Simulation summary

formula  space group  system  method  remark  result
rhombohedral RbAsF6  #148  uniaxial [0001] strain of -0.8%  PBE+D3  doubtful: this method may have relaxed the cell to another structure than the given one  electron effective mass 1.07 electron masses
HfWCo  Fmmm  +1.5% biaxial strain in the (100) plane, other dimensions held  PBE  -  density of states within about 0.2 eV of the Fermi level 0.833 states/eV per atom